Task: estimate the HSE result for Ga5In2PSb6 (R3m) (uniaxially strained by +2.4% along [0001]).
Answer: calculated band gap 0.00 eV

Task: estimate the r²SCAN+rVV10 result for GeC2O4 (C2/c).
Answer: ΔE_f -1.17 eV per atom

Task: estimate the v2-sregTM result for RhMn5 (Amm2).
Answer: average DOS within approximately ±0.2 eV of the Fermi level 1.232 states/eV per atom

Q: What does rev-vdW-DF2 give for InBiAs2 (R3m)?
A: The average volume per atom is 25.4 Å3/atom.

Task: estimate the MACE-MPA-0 (machine-learned potential) result for Co4Cr (I4/m) (remark: without LO-TO splitting).
Answer: maximum zone-center phonon frequency (no LO-TO splitting) 216 cm^-1

Q: What does DFT-LDA give for AlIrTiBe (F-43m)?
A: The lowest zone-centre optic mode frequency (negative when imaginary) is 202.6 cm^-1.

Q: What does GGA-PBEsol give for Si6CSn4Ge (P1)?
A: The average DOS within approximately ±0.4 eV of the Fermi level is 0.112 states/eV per atom.

Q: What does GGA-PBEsol give for MgPb3Sn2S6 (P3m1) (-1.5% biaxial strain in the (0001) plane)?
A: The energy relative to the unstrained structure is 2.818 meV per atom and the average in-plane stress (tensile positive) is -1.198 GPa.